DFT results

YGaInN3 [Cc] by PBE → mean electronic dielectric constant ε$_∞$ 6.717
MgSiO$_3$ [C2/m, monoclinic], (100) surface, 20.7 Å film by PBEsol → surface energy γ 1.13 J/m²
ordered BiSbSe$_{1.5}$Te$_{1.5}$ [Cm, monoclinic], (010) surface, 6.3 Å film by PBE → average nearest-neighbor distance 2.759 Å, extent of the slab's atomic coordinates along the surface normal 6.568 Å, minimum interatomic distance 2.483 Å
ordered GaAs$_{0.5}$Sb$_{0.5}$ [Pmc2$_1$, orthorhombic], (010) surface, 14.6 Å film by PBE → calculated E$_g$ (direct) 0.178 eV [experiment: bulk GaAs0.5Sb0.5 (alloy, F-43m): band gap 0.81 eV]
delafossite PdCoO$_2$ [R$\bar{3}$m, rhombohedral], (11$\bar{2}$0) surface, 5.6 Å film by PET-MAD-S 1.6 (machine-learned potential) → surface energy γ 1.98 J/m²
TiO$_2$(B), (100) surface, 5.9 Å film by LAK → calculated electronic band gap 3.77 eV [experiment: TiO2 (TiO2 (B), C2/m): band gap 3.0 eV (n-type)]
WGeSi [I4mm, tetragonal] by AM05 → density of states within about 0.2 eV of the Fermi energy 0.165 states/eV per atom, avg. Fermi velocity v$_F$ 4.834 10⁵ m/s
monoclinic NaOH [P2$_1$/m, monoclinic] by HSE06 → calculated maximum bandgap in the neighbourhood of the Fermi energy 4.839 eV, calculated HOMO-LUMO gap 4.839 eV
CeOS [P3m1, trigonal], 2D form, 1 layer by PBE+D3(BJ) (remark: doubtful) → WF 6.05 eV
CsRbScInF$_6$ [F$\bar{4}$3m, cubic] by SevenNet-0 (machine-learned potential) → cell volume per atom 20.7 A^3/atom
ZrTiVN3 [P3m1] by optB88-vdW → density of states within about 0.4 eV of the Fermi energy 0.563 states/eV per atom
titanium molybdenum nitride TiMoN$_2$ [P$\bar{3}$m1, trigonal], (10$\bar{1}$0) surface, 5.0 Å film by vdW-DF-cx (remark: doubtful: it includes the strain energy of another functional's geometry) → surface energy γ 2.44 J/m²